{"compound": "low-density amorphous InGaZnO4 (5.24 g/cm³)", "system": "In atom (bonded to 4 O; 3.10 Å from the defect) at an O vacancy (charge +2; the missing O was bonded to 2 In, 1 Ga and 1 Zn; nearest metals Zn at 1.9 Å, Ga at 2.0 Å, In at 2.3 Å, In at 3.1 Å and In at 3.6 Å)", "method": "DFT-r2SCAN", "remark": "not checked against measurements; a learned potential made the glass; includes a lasting rearrangement of the glass; without the cell's charged background, about 0.2 eV higher per unit of positive charge; with the core hole its sign may differ", "ΔEB(In 1s, initial state) with respect to the pristine-film In average [eV]": 0.67, "initial-state ΔBE(In 1s) vs. the same atom without the defect [eV]": 0.33}